Computed values

According to DFT (PBEsol), a W atom occupying a Hf lattice site in monoclinic HfO2 (1/8 substitution) has a cell spin magnetic moment of 2 μ_B and a largest atomic spin magnetic moment of 1.412 μ_B.
At the DFT (PBE) level, a neutral As vacancy in a sheet of As2Se3 (30-atom cell) shows a cell spin magnetic moment of 1 μ_B and a largest atomic spin magnetic moment of 0.468 μ_B.
At the DFT (PBE) level, an Au atom occupying a Zn lattice site in ZnSiN2 [Cm, no. 8] (doped with 12.5% gold, biaxially strained by +3% in the ordered crystal's own (11-20) plane) (remark: doubtful: the moment doesn't fit the electron count, so bands are partly filled on this k-mesh) shows a cell spin magnetic moment of 0.899 μ_B and a largest atomic spin magnetic moment of 0.143 μ_B.
At the DFT (PBE) level, As substituting for Se (site 1 of 2) in Ge2SSe3 [C2] (4.17% As) shows a cell spin magnetic moment of 1 μ_B and a largest atomic spin magnetic moment of 0.330 μ_B.
At the DFT (PBE) level, a neutral W-on-S antisite in a sheet of WS2 (36-atom cell) shows a cell spin magnetic moment of 2 μ_B and a largest atomic spin magnetic moment of 1.202 μ_B.
According to DFT (PBE), a Ta atom occupying a Sn lattice site (site 2 of 2) in Ti2Sn2S7Se [P3m1, no. 156] (1/6 substitution) (remark: doubtful) has a cell spin magnetic moment of 0.000 μ_B and a largest atomic spin magnetic moment of 0.000 μ_B.
At the DFT-LDA level, P substituting for Si in 2H-SiC [P63mc] (4.17% P) (remark: doubtful) shows a cell spin magnetic moment of 0.016 μ_B and a largest atomic spin magnetic moment of 0.001 μ_B.
According to PBEsol+D3(BJ), an I atom occupying a S lattice site (site 1 of 4) in AlS [P63mc, no. 186] (1/24 substitution) (remark: doubtful) has a cell spin magnetic moment of 0.271 μ_B and a largest atomic spin magnetic moment of 0.009 μ_B.
At the DFT-LDA level, a neutral Mg vacancy (site 3 of 4) in ordered Mg0.5Zn0.5O [Cm, no. 8] (periodic cell with 32 atoms) shows a cell spin magnetic moment of 2 μ_B and a largest atomic spin magnetic moment of 0.433 μ_B.
According to PBE0, Br substituting for Se in In4Te2SeS [P3m1] (1 in 4) (remark: doubtful) has a cell spin magnetic moment of 0.000 μ_B and a largest atomic spin magnetic moment of 0.000 μ_B.
According to r2SCAN meta-GGA, a Bi atom occupying a Cd lattice site in defect chalcopyrite CdAl2Se4 (1/5 substitution) has a cell spin magnetic moment of 0.998 μ_B and a largest atomic spin magnetic moment of 0.321 μ_B.
According to r2SCAN+D4, a Cl atom occupying a Te lattice site (next to 3 Ga) in ordered In0.5Ga0.5Te [P-6m2, no. 187] (1/16 substitution) (remark: doubtful) has a cell spin magnetic moment of 0.206 μ_B and a largest atomic spin magnetic moment of 0.017 μ_B.
According to mBJ, a neutral Si vacancy (site 1 of 2) in LuSi2TaO8 [I-4, no. 82] (periodic cell with 24 atoms) has a cell spin magnetic moment of 4 μ_B and a largest atomic spin magnetic moment of 0.763 μ_B.
At the r2SCAN meta-GGA level, neutral interstitial H in rhombohedral AlF3 (periodic cell with 32 atoms) shows a cell spin magnetic moment of 1 μ_B and a largest atomic spin magnetic moment of 0.398 μ_B.
According to PBE+D3, a neutral In vacancy in ordered In0.5Ga0.5S [P-6m2, no. 187] (periodic cell with 32 atoms) (remark: doubtful: the moment doesn't fit the electron count, so bands are partly filled on this k-mesh) has a cell spin magnetic moment of 0.552 μ_B and a largest atomic spin magnetic moment of 0.050 μ_B.
At the HSEsol level, a neutral C vacancy (site 3 of 6) in PbSi5C6 [P3m1, no. 156] (periodic cell with 36 atoms) (remark: doubtful) shows a cell spin magnetic moment of 0.444 μ_B and a largest atomic spin magnetic moment of 0.052 μ_B.
At the DFT (PBE) level, a neutral F interstitial in rutile NiF2 [P42/mnm] (24-atom cell) (remark: doubtful) shows a cell spin magnetic moment of 0.124 μ_B and a largest atomic spin magnetic moment of 1.749 μ_B.
At the r2SCAN meta-GGA level, a P atom occupying an O lattice site (site 6 of 6) in ordered In0.5Ga1.5O3 [Cm, no. 8] (1/18 substitution) shows a cell spin magnetic moment of 1 μ_B and a largest atomic spin magnetic moment of 0.360 μ_B.
At the DFT (PBE) level, a neutral Cd-on-Te antisite in Cd4Mg2S5Te [P3m1] (48-atom cell) (remark: doubtful) shows a cell spin magnetic moment of 0.222 μ_B and a largest atomic spin magnetic moment of 0.014 μ_B.
At the mBJ level, a Na atom occupying a Ca lattice site in Ca2ZnP2 [I4/mmm, no. 139] (1/10 substitution) (remark: doubtful) shows a cell spin magnetic moment of 0.341 μ_B and a largest atomic spin magnetic moment of 0.038 μ_B.
According to DFT (PBEsol), a neutral Ge vacancy in Ge3Si3N8 [R3] (28-atom cell) has a cell spin magnetic moment of 4 μ_B and a largest atomic spin magnetic moment of 0.271 μ_B.
At the r2SCAN meta-GGA level, a neutral Cl vacancy in CsRbPdCl6 [F-43m, no. 216] (periodic cell with 36 atoms) (remark: doubtful) shows a cell spin magnetic moment of 0.998 μ_B.
At the rVV10 level, Fe substituting for W in WMo3Se2Te6 [P3m1] (1 in 4) (remark: doubtful: the moment doesn't fit the electron count, so bands are partly filled on this k-mesh) shows a cell spin magnetic moment of 2.145 μ_B and a largest atomic spin magnetic moment of 2.222 μ_B.
At the rev-vdW-DF2 level, a neutral C vacancy (site 1 of 2) in 2H graphite (C) (periodic cell with 36 atoms) (remark: doubtful: the moment doesn't fit the electron count, so bands are partly filled on this k-mesh) shows a cell spin magnetic moment of 0.601 μ_B and a largest atomic spin magnetic moment of 0.121 μ_B.
At the DFT (PBE) level, a N atom occupying an O lattice site in Ba2LaSbO6 [R-3, no. 148] (1/24 substitution) shows a cell spin magnetic moment of 1 μ_B and a largest atomic spin magnetic moment of 0.597 μ_B.
At the DFT-LDA level, a Sb atom occupying a S lattice site (site 2 of 3) in K3Na3B2S6 [P-1, no. 2] (1/12 substitution) shows a cell spin magnetic moment of 1 μ_B and a largest atomic spin magnetic moment of 0.817 μ_B.
At the DFT-LDA level, an I atom occupying a Se lattice site (site 1 of 3) in ordered GaSe0.75S0.25 [P3m1, no. 156] (dopant: I, 8.33%) (remark: doubtful) shows a cell spin magnetic moment of 0.000 μ_B and a largest atomic spin magnetic moment of 0.000 μ_B.
At the RPBE level, an As atom occupying a S lattice site (site 1 of 2) in 4H-ZnS (1/16 substitution) (remark: doubtful: the moment doesn't fit the electron count, so bands are partly filled on this k-mesh) shows a cell spin magnetic moment of 0.557 μ_B and a largest atomic spin magnetic moment of 0.255 μ_B.
According to BLYP, a neutral C vacancy (3-fold site) in TlVC2 [R3m, no. 160] (periodic cell with 28 atoms) (remark: doubtful: the moment doesn't fit the electron count, so bands are partly filled on this k-mesh) has a cell spin magnetic moment of 1.106 μ_B and a largest atomic spin magnetic moment of 0.286 μ_B.
According to DFT-LDA, an Ag atom occupying a Na lattice site in NaMo3S3 [P63/m, no. 176] (1/4 substitution) has a cell spin magnetic moment of 0.000 μ_B and a largest atomic spin magnetic moment of 0.000 μ_B.
According to DFT (PBEsol), Hg substituting for Al in GaAlN2 [C222] (under -1.5% of biaxial strain in the (110) plane ({100} on the underlying cubic axes), 1 in 8) (remark: doubtful: the moment doesn't fit the electron count, so bands are partly filled on this k-mesh) has a cell spin magnetic moment of 0.728 μ_B and a largest atomic spin magnetic moment of 0.082 μ_B.
According to DFT (PBEsol), a B atom occupying a Si lattice site (site 2 of 2) in α-Si3N4 (1/12 substitution) (remark: doubtful) has a cell spin magnetic moment of 0.449 μ_B and a largest atomic spin magnetic moment of 0.034 μ_B.